Computed values

O2 adsorbed on bare β-Si3N4(10-10), coverage 0.76 per nm², intact by r2SCAN+rVV10 (remark: a bond of the surface opens) -> E_def(surface) 1.94 eV, distortion energy of the adsorbate, E_dist,ads 1.80 eV, interaction energy (E_int) of the distorted fragments, adsorbate and surface -8.05 eV, nonlocal correlation contribution to the adsorption energy (dispersion) -0.07 eV, ΔZPVE upon adsorption 0.07 eV, harmonic wavenumber of the highest-frequency adsorbate mode 929 cm^-1
reaction MoHCp(CO)3* → MoCp(CO)3* + H* on Mo(110) precovered with 9.1 CO per nm², 1.75 nm² of surface per periodic cell by rev-vdW-DF2 (remark: this method missed its lab check on clean surfaces' barriers; any barrier to entering the layer is left out) -> apparent activation energy relative to the gas-phase reactant -4.04 eV
amorphous In-Zn oxide (In:Zn = 1:2), O atom (bonded to 1 In and 3 Zn; 3.63 Å from the defect) at an O vacancy (charge 0; the missing O was bonded to 1 In and 3 Zn; nearest metals Zn at 1.7 Å, Zn at 1.8 Å, In at 2.2 Å, Zn at 2.7 Å and In at 3.0 Å) by r²SCAN (remark: such values missed their lab check; a learned potential made the glass; it may ionize in a larger cell; includes a lasting rearrangement of the glass) -> ¹⁷O C_Q 2.20 MHz, EFG asymmetry parameter η 0.33
reaction Rh(acac)(cod)* → Rh(cyclo[CH2CH2CHCHCH2CHCHCH])(acac)* + H* on Rh(211) precovered with 11.2 B per nm², 1.78 nm² cell, acac: acetylacetonate, cod: 1,5-cyclooctadiene by harmonic transition-state theory on optB88-vdW//rev-vdW-DF2 (remark: the same calculation in rev-vdW-DF2 missed its lab check on clean surfaces' barriers; the surface itself rearranges; the barrier may be far too high, as the path may not begin at the reactant's lowest pose; may be too fast, as any rise to the separated fragments isn't counted) -> log₁₀ of the forward rate constant k_f (s⁻¹) at 200 °C 2.6, log₁₀ of the forward rate constant k_f (s⁻¹) at 300 °C 4.4, log₁₀ of the forward rate constant k_f (s⁻¹) at 400 °C 5.7
amorphous Ga-Zn oxide (Ga:Zn = 1:5), Zn atom (bonded to 3 O and 1 H; to 4 O without the defect; 1.67 Å from the defect) at an O vacancy holding one H (charge +1; as H on metal; the missing O was bonded to 4 Zn; nearest metals Zn at 1.9 Å, Zn at 2.0 Å, Zn at 2.0 Å, Zn at 2.4 Å and Zn at 3.1 Å) by LAK on r2SCAN geometries (remark: such values missed their lab check; a learned potential made the glass) -> ⁶⁷Zn quadrupolar coupling constant C_Q -18.0 MHz
GaP, substitutional nitrogen on the phosphorus site neighboring substitutional sulfur on the phosphorus site, q = +1, point group Cs by RPBE at r2SCAN's lattice -> mean N–Ga distance over 4 neighbors of the defect N atom in a 64-site cell with one k-point 2.070 Å
Al3Ni2 (No. 164), substitutional niobium on the nickel site, rich limits from the elemental reference phases or the onset of spontaneous vacancy formation, neglecting secondary compound phases by RPBE on r2SCAN geometries (remark: not checked against measurements; may not be converged with the cell's size) -> heat of solution of bulk niobium at the Ni-rich limit 3.51 eV, heat of solution of bulk niobium at the Al-rich limit 2.03 eV
bare RuAl(110), ordered monolayer of the phosphonic acid C11H23O3P (R-PO(OH)2 → RPO3H* + ½ H2, R = undec-10-enyl), 3.99 molecules per nm², 1 per cell by rev-vdW-DF2 (remark: this kind of calculation missed its lab check; r2SCAN+rVV10's magnetism here may be an artefact) -> z_max(molecules) − z_max(uncoated surface), excluding H atoms 12.3 Å
gas-phase abstraction from AlH(CH3)2 by CF3 to form AlH(CH2)(CH3) and CHF3 by transition-state theory with Eckart tunneling on r2SCAN-D4//ωB97X-D3(BJ) -> common logarithm of the high-pressure limiting rate coefficient in cm³ molecule⁻¹ s⁻¹ at 100 °C -16.3, common logarithm of the high-pressure limiting rate coefficient in cm³ molecule⁻¹ s⁻¹ at 200 °C -15.9, common logarithm of the high-pressure limiting rate coefficient in cm³ molecule⁻¹ s⁻¹ at 300 °C -15.6, common logarithm of the high-pressure limiting rate coefficient in cm³ molecule⁻¹ s⁻¹ at 400 °C -15.4
dissociation of adsorbed CH2C(CH2)NH2 into adsorbed CH2C(CH2)NH and H on Ni/Si-terminated NiSi(010) (b < a < c setting) by RPBE//rev-vdW-DF2 -> forward activation barrier from the adsorbed reactant 0.99 eV
Zn2SnO4 (P4122) doped to 1.5×10²¹ cm⁻³ with H on the O sublattice (3.12% of sites), ordered neutral dopants, site coordinated by 3 Zn + 1 Sn, undoped-host r2SCAN lattice, point symmetry 1, no SOC by r²SCAN (remark: not checked against measurements) -> Fermi velocity relative to that of the undoped band, corrected for supercell zone folding 0.83, band-unfolding weight on the Fermi surface 78 %, contribution of hydrogen orbitals to the band on the Fermi surface (FS) 1.1 %, Fermi-surface band character from the original atom on the dopant site, before substitution 1.7 %
Si(100)-(2×1):H with one H bonded to each Si of every dimer, band of the rock of CH3 bonded to C (mixed with the N-C stretch of CH3 bonded to N; the higher in wavenumber of 2 such; one mode per cell) at the reacting site after the step Si-H* + Hf(NEtMe)4 → Si-Hf(NEtMe)3* + HNEtMe, cell covering 1.2 square nanometres by r2SCAN+rVV10 (remark: the product may have lower forms) -> relative contribution of the named vibration to the band 21 %
gas-phase InHF2 + AlH3 ligand-exchange product complex before dissociation into InH2F and AlH2F, total electron spin 0 by ωB97X-D3(BJ) -> MBO of the extra F–Al bond between the two reactants 0.76, sum of Hirshfeld atomic charges Σq over the fragment from reactant 1 -0.12 e
one B atom on free-standing monolayer h-BN with a four-atom hole (one B and its three neighbours) by HSE06-D3(BJ) on r2SCAN+rVV10 geometries (remark: r2SCAN+rVV10 missed the one such barrier measured; bonds of the sheet break open; changing places with one of the sheet's atoms may be far easier; partly strain, at r2SCAN+rVV10's lattice constant) -> energy at the permeation saddle point (free-atom limit taken as zero) -3.82 eV, TS energy for passing through the layer relative to the pristine-layer adatom -3.23 eV
tetragonal rutile SnO2, substitutional zinc on the tin site neighboring an oxygen vacancy defect, charge-state-specific ground-state geometry by DD-r2SCAN (remark: not checked against measurements) -> lowest eigenvalue of the elastic dipole tensor in charge state +2, with the Fermi level at the VBM (positive for lattice expansion) -8.5 eV, middle of the three eigenvalues of the elastic dipole P, charge state q = +2, Fermi level pinned at the VBM, P > 0 for expansion 10.0 eV, P_max(q = +2, E_F = E_VBM), largest eigenvalue of the elastic dipole tensor (positive = expansion) 10.9 eV
zinc-blende SiGe (F-43m), Ir on Si's site, an ordered alloy, net spin 0 μB at charge +1 and 1 μB at charge 0 by DD-r2SCAN -> (+1/0) level relative to the valence band maximum 0.51 eV, (+1/0) level's depth below the conduction band minimum 0.59 eV
TiN(100) (clean surface), B atom (in B2H5; bonded to 4 H and B) of the adsorbed product of the step B2H6 → H* + B2H5* (B2H6 dissociates at its B-H bond), surface coverage 0.86 nm⁻² by RPBE ΔSCF on r2SCAN+rVV10 geometries (remark: its lab check passed, but had no case like this; the product may have lower forms) -> E_B(B 1s) (E_F = 0, calibrated to one experimental line) 189.98 eV
H-covered AlN(0001)-2×2 with N adatoms, reaction GeH4(g) + H* → GeH3* + H2(g) (exchange with a surface group; the molecule's H atom bonds to the surface group's H atom, and the rest of the molecule stays on the surface) at a surface N adatom, 1.00 nm² cell by HSE06-D3(BJ)//r2SCAN+rVV10 (remark: not checked against measurements) -> energy barrier measured from the adsorbed state 2.76 eV, transition state energy with respect to the isolated reactants 2.41 eV, effective energy barrier including the desorption step (largest climb from any state to any later state) 2.76 eV
amorphous Al2O3 with 7.2 F per nm², etch step *AlF2 + *O + HF(g) + H2O(g) → *AlF2-F + *O-H + H2O(g), where F is shared with Al (HF splitting its H-F bond over AlF2 and O, with H2O as the proton's relay), at a site with one Al that starts bonded to F at 1.65, F at 1.72, O at 1.79 and O at 1.82 Å, 1.11 nm² cell by HSE06-D3(BJ)//r2SCAN+rVV10 (remark: not checked against measurements; one patch of a glass that a learned potential made; one site of one small amorphous model; other bonds change too; the surface is metastable, as it has a lower form) -> overall reaction energy (isolated reactants to isolated products) -0.59 eV, reaction energy from separated reactants to separated products at the most favorable site found -1.94 eV, relative energy of the adsorbed product state (separated reactants = 0) -1.52 eV
monoclinic HfO2 (No. 14), substitutional calcium on the hafnium site neighboring substitutional tantalum on the hafnium site, charge 0, spin 1/2, about C1 symmetry, nucleus: Hf with 7 O at 2.04 to 2.26 Å, 3.98 Å from the atom with the most spin by HSE (remark: this charge is never the stable one; the isotropic part lacks core polarization) -> ¹⁷⁷Hf isotropic hyperfine parameter a_iso 7.49 MHz, axial part (A∥ − A_iso)/2 of the ¹⁷⁷Hf hyperfine tensor 3.16 MHz
α-AlF3 (R-3c), interstitial Ni by r²SCAN -> Bader charge of the Ni atom in charge state -1 -0.51 e
tetragonal TiSrO3, substitutional magnesium on the titanium site neighboring a hydrogen interstitial, charge 0, spin 1/2, about C1 symmetry, nucleus: O with 1 H at 1.82 Å, 1 Ti at 1.86 Å, 1 Mg at 2.07 Å and 3 Sr at 2.71 to 2.92 Å, 2.76 Å from the atom with the most spin by HSE (remark: this charge is never the stable one; some of the distortion may be the host's own) -> isotropic hyperfine parameter a for ¹⁷O -10.6 MHz, anisotropic ¹⁷O hyperfine coupling constant b (A∥ = a + 2b) -8.46 MHz, quadrupolar coupling constant χ of oxygen-17 0.90 MHz, EFG asymmetry parameter η 0.51, spin-up minus spin-down electron count in the atom's Voronoi cell 0.049 electrons, l = 0 projected spin population in the atom's PAW sphere 0.002 electrons
ZrSi2 (No. 63), Y impurity, rich limits from the elemental reference phases or the onset of spontaneous vacancy formation, neglecting secondary compound phases by optB86b-vdW on r2SCAN geometries (remark: the same calculation in r2SCAN missed its lab check) -> activation energy for Zr-vacancy-mediated diffusion at equilibrium under Zr-rich conditions, referenced to the most stable site 8.61 eV, activation energy for Zr-vacancy-mediated diffusion at equilibrium under Si-rich conditions, referenced to the most stable site 6.60 eV
hexagonal InN (P63mc) in which C substitutes for 2.78% of the In (dopant concentration 8.9×10²⁰ cm⁻³), periodic array of neutral dopants, at the undoped r2SCAN lattice, site symmetry m by r²SCAN (remark: not checked against measurements) -> eigenstrain along the c axis -0.757 %, strain normal to the c axis if the cell were allowed to relax -0.137 %, lattice strain Δa/a_0 normalised by the number of dopant atoms per unit volume -3.86 Å³
amorphous phase of Na2Si2O5, reaction Na-O + NH3 → Na-NH2 + H-O of one molecule with one Na-O bond, at a representative 2.24 Å Na–O bond, with the attacked Na coordinated by 5 O, and the leaving O by 1 Si and 3 Na at 86°, 116° and 120° to that bond by r2SCAN+rVV10 (remark: a learned potential made the glass; other bonds change too; the attacked bond doesn't fully break; includes a lasting rearrangement of the glass) -> ΔZPE of reaction (vs. free molecule + bare glass) 0.01 eV
the transition state of the gas-phase protolysis PtF6 + (CH3)3CNH2 → Pt((CH3)3CNH)F5 + HF, triplet path by ωB97X-D3(BJ) -> magnitude of ν_imag 220 cm^-1, sum of Hirshfeld atomic charges Σq over the fragment from reactant 1 -0.37 e, sum of atomic spin populations over the first reactant 1.06
SiH2Cl2* → SiH2Cl* + Cl* on Nb-precovered, Si-terminated NbSi2(10-12) (16.9 Nb/nm²), 1.53 nm² of surface per periodic cell by r2SCAN+rVV10//rev-vdW-DF2 (remark: the same calculation in rev-vdW-DF2 missed its lab check on clean surfaces' barriers; the surface itself rearranges; an adsorbed state may be short-lived; it may split as it lands; the layer has a lower arrangement that the search missed; the layer is metastable; further bonds break past the saddle) -> forward activation barrier from the adsorbed reactant 0.03 eV
dual cation-doped m-ZrO2 (P21/c) with La on 3.12% and Sc on 3.12% of cation sites and charge-compensating vacancies on 1.56% of O sites, unstressed, disorder represented by a single Zr30LaScO63 quasirandom cell by HSE -> mean static k value at fixed strain 19.7, lowest principal clamped static permittivity ε^S 16.9, middle principal static relative permittivity at fixed strain 20.5, highest principal static relative permittivity at constant strain 21.7
hexagonal La2O3 (No. 164), substitutional carbon on the oxygen site, net magnetization 1 μB (q = +5), 0 μB (q = +4), metastable geometry for q = +4 by r²SCAN (remark: one charge is never the lowest (negative U); an unsure charge correction; such energies were too low in their lab check) -> E_em^vert (e⁻ capture, initial q = +5) 1.12 eV, vertical electron photoionization energy of the defect in charge state +4 4.02 eV
HfN (Fm-3m), dissolved Pd, rich limits set by the pure elements or spontaneous vacancies, ignoring other compounds by RPBE on r2SCAN geometries (remark: the same calculation in r2SCAN missed its lab check) -> activation energy for Hf-vacancy-mediated diffusion at equilibrium under Hf-rich conditions, referenced to the most stable site 3.52 eV, activation energy for N-vacancy-mediated diffusion at equilibrium under Hf-rich conditions, referenced to the most stable site 3.04 eV, activation energy for Hf-vacancy-mediated diffusion at equilibrium under N-rich conditions, referenced to the most stable site 2.76 eV, activation energy for N-vacancy-mediated diffusion at equilibrium under N-rich conditions, referenced to the most stable site 5.34 eV
CF adsorbed on the Pt(111) surface by optB88-vdW//rev-vdW-DF2 (remark: the same calculation in rev-vdW-DF2 missed its lab check) -> ΔE_f (vs. CH4(g), HF(g), H2(g)) 1.19 eV
clean (110) face of InAs, reaction Si2H6(g) → SiH3* + SiH3* (dissociative adsorption; SiH3 goes to the In atom and SiH3 to the As atom) at two bonded surface atoms (bare In and bare As), cell cross-section 1.57 nm² parallel to the surface by r2SCAN+rVV10 (remark: not checked against measurements) -> reactant adsorption energy (negative if bound) -0.58 eV, reaction energy with the separated reactants as the zero of energy, to the product -0.92 eV